ScRhO3 in R3c, #161 by the Bethe-Salpeter equation (on r2SCAN's bands) -> binding energy of the lowest singlet exciton by the Bethe-Salpeter equation 0.568 eV, separation of the first bright exciton from the lowest singlet 344 meV, total oscillator strength of the first bright exciton 0.76 per nm³, best-polarised oscillator strength of the first bright exciton 1.1 per nm³, height of the lowest singlet exciton above the lowest triplet 289.6 meV
LuZrReZn in P4mm by r2SCAN+rVV10 -> net magnetic moment 0.0 μB/atom